Calculations on the trigonal AlRbP (01-13) surface in P-3m1 with DFT-r2SCAN yield a specific surface energy of 0.24 J m⁻². With DFT-r2SCAN, we obtain for the pseudobrookite-type TiSc2O5 (110) surface a specific surface energy of 0.88 J m⁻². Calculations on the orthorhombic CrZn3N4 (230) surface in Pmn2_1 (spin-restricted) with DFT-r2SCAN yield a specific surface energy of 1.13 J m⁻². With r2SCAN+rVV10, we obtain for the hexagonal Al4SiC4 (0001) surface in P6_3mc a specific surface energy of 1.34 J m⁻².